Within HSE06, K₃Au₃Bi₂ [#217] is found to have a theoretical minimum direct band gap of 0.60 eV. Li3SCl [R3m] was studied in HSE06, where its theoretical minimum direct band gap equals 4.89 eV. K₂PtAs₂ [#63] was studied in HSE06, where its theoretical minimum direct band gap equals 0.95 eV. chalcopyrite AgGaTe₂ was studied in HSEsol, where its theoretical minimum direct band gap equals 1.21 eV, its theoretical band gap with SOC equals 0.98 eV, its theoretical density equals 6.05 g cm⁻³ and its ΔE vs. competing phases equals -56 meV per atom. In the lab, it shows a band gap of 1.32 eV (chalcopyrite, direct) and a density of 6.05 g/cm³ (chalcopyrite, X-ray). Within HSE06, LiCoGaH5 [P4/nmm] is found to have a theoretical minimum direct band gap of 0.12 eV. BeTe [F-43m] was studied in HSE06, where its theoretical minimum direct band gap equals 4.47 eV, its theoretical density equals 5.07 g cm⁻³ and its ΔE vs. competing phases equals -500 meV per atom. In the lab, BeTe (F-43m) shows a smallest direct gap of 4.1 eV (298 K) and a density of 5.09 g/cm³. FeV₂O₆ [#136] was studied in r2SCAN, where its theoretical minimum direct band gap equals 0.33 eV. Within HSE06, CuAlP₂Se₆ [#146] is found to have a theoretical minimum direct band gap of 2.43 eV.